At the optB88-vdW level, Cs2AuSbCl6 (space group P4/mmm, #123) (under 3 GPa) (remark: doubtful) shows a density of states at the Fermi energy of 0.120 states/eV per atom.

According to GGA-PBEsol, Ba2AsVO6 (space group Amm2, #38) has a density of states at the Fermi energy of 0.284 states/eV per atom and a spin polarization near EF of 84.29 %.

At the PW91 level, Sn4CuAu3 (space group P-3m1, #164) (+2% biaxial strain in (0001), no Poisson relaxation) shows a density of states at the Fermi energy of 0.363 states/eV per atom.

According to LAK, W2AlNi (space group Pmm2, #25) (under 8 GPa) has a density of states at the Fermi energy of 0.923 states/eV per atom and an average Fermi velocity of 2.620 10⁵ m/s.

At the GGA-PBEsol level, InBSbAs (space group R3m, #160) shows a density of states at the Fermi energy of 0.371 states/eV per atom.

At the r²SCAN level, CuAsH4 (space group Cmmm, #65) (under 4 GPa) shows a density of states at the Fermi energy of 0.162 states/eV per atom.

At the AM05 level, Co4FePt3 (space group I4/mmm) shows a density of states at the Fermi energy of 1.155 states/eV per atom and a largest single-site spin moment (m_max) of 2.921 Bohr magnetons.

According to GGA-PBE, MgAg3 (space group P63/mmc) (on the lattice of MgCd3) has a density of states at the Fermi energy of 0.274 states/eV per atom.

According to DFT-LDA, FeCoNi (space group I4mm, #107) has a density of states at the Fermi energy of 1.299 states/eV per atom, an average Fermi velocity of 2.405 10⁵ m/s, a spin polarization near EF of -69.95 % and a largest single-site spin moment (m_max) of 2.484 Bohr magnetons.

At the r²SCAN level, Sr2ZrRuO6 (space group I4/m, #87) shows a density of states at the Fermi energy of 0.288 states/eV per atom, a spin polarization near EF of -100 % and a largest single-site spin moment (m_max) of 1.149 Bohr magnetons.

According to r²SCAN, MoSe3 (space group Pm-3m, #221) has a density of states at the Fermi energy of 0.782 states/eV per atom and an average Fermi velocity of 5.748 10⁵ m/s.

According to GGA-PBE, Sr2NbZrO6 (space group P4/mmm, #123) (under 12 GPa) has a density of states at the Fermi energy of 0.228 states/eV per atom.

According to PW91, Sn2CGe (space group R3m, #160) has a density of states at the Fermi energy of 0.172 states/eV per atom and an average Fermi velocity of 6.542 10⁵ m/s.

According to GFN1-xTB (tight binding), a freestanding sheet of NbS2 (in-plane strain: +2%, biaxial) has a density of states at the Fermi energy of 2.061 states/eV per atom, a strain energy per atom of 6.851 meV per atom and an average in-plane stress σ2D (+ tensile, − compressive) of 1.581 N/m.

According to LDA (VWN), Gd2MnCoPb2 (space group P-4m2, #115) has a density of states at the Fermi energy of 1.023 states/eV per atom, a spin polarization near EF of 19.68 % and a largest single-site spin moment (m_max) of 6.956 Bohr magnetons.

At the r²SCAN level, TiNbSe4 (space group Cmmm, #65) shows a density of states at the Fermi energy of 0.517 states/eV per atom.

According to DFT-LDA, Rh has a density of states at the Fermi energy of 1.190 states/eV per atom, an average Fermi velocity of 6.503 10⁵ m/s, a Voigt–Reuss–Hill shear modulus of 184.0 GPa, a polycrystalline Young's modulus (Hill) of 463.2 GPa, a C11 of 503.6 GPa and a C12 of 227.8 GPa. In the lab, it shows a shear modulus of 149 GPa, a Young's modulus of 372 GPa (298 K), a C11 of 413 GPa (fcc, 300 K) and a C12 of 194 GPa (single crystal).

At the GGA-PBE level, CuZnAlAs2 (space group Pmmm, #47) shows a density of states at the Fermi energy of 0.452 states/eV per atom.

According to GGA-PBE, Ge3C (space group R3m, #160) has a density of states at the Fermi energy of 0.136 states/eV per atom.

According to AM05, Co2ZrSi2 (space group I4/mmm, #139) has a density of states at the Fermi energy of 0.494 states/eV per atom.

According to revPBE+D3(BJ), CdCu3O4 (space group Pm) (at 5 GPa) has a density of states at the Fermi energy of 0.516 states/eV per atom.

At the GGA-PBE level, FeNi3B4 (space group Pm, #6) shows a density of states at the Fermi energy of 0.410 states/eV per atom, a spin polarization near EF of -10.08 % and a largest single-site spin moment (m_max) of 0.779 Bohr magnetons.

At the GGA-PBE level, rock-salt CdTe (space group Fm-3m) (+1% biaxial strain in the (001) plane) (remark: doubtful) shows a density of states at the Fermi energy of 0.526 states/eV per atom.

According to r²SCAN, MoWO5 (space group I4mm, #107) has a density of states at the Fermi energy of 0.391 states/eV per atom.